DFT results

crystal	symmetry	theory	result	measured
C7H5CuN6S	#14	r²SCAN+rVV10	bulk modulus B_0 23 GPa	-
InAu6Ca5	#71	r2SCAN meta-GGA	formation enthalpy -0.8 eV atom⁻¹	-
Mo3ScB4	#38	r2SCAN meta-GGA	spectral extent of optical hyperbolicity 0.00 eV; mean interband ε″ (800–2500 nm) 44	-
TaCrBa2Se6	#12	HSE06 hybrid DFT	calculated smallest direct gap 1.18 eV; calculated band gap with SOC 1.01 eV	-
Sn5PTe4	#44	r²SCAN+rVV10	P-site V_zz 1.08 ×10²¹ V/m²; EFG asymmetry parameter η at the P site 0.89	-
GaZnCaSr	#38	r2SCAN meta-GGA	real part ε_1 of the complex permittivity for 633 nm light -7.7; imaginary part of the dielectric function at 633 nm 9.7	-
SnAgGeO5	#15	r²SCAN shifted to the HSE06 gap	refractive index at 589 nm at 5° to the c axis 2.00; real part of the refractive index for E ∥ b at 589 nm 2.65; n (λ = 589 nm, E nearly ⊥ bc) 2.87	-
Mn3Si	Pmmn	r2SCAN meta-GGA	formation enthalpy -0.2 eV atom⁻¹	Mn3Si (cubic, Fm-3m): formation enthalpy -110.5 kJ/mol (298 K)